DFT results

We ran PET-OMat-S (machine-learned potential) on I1 N1 Zn2 [Pnma, No. 62] and found that its cell volume per atom is 20 Å³ per atom.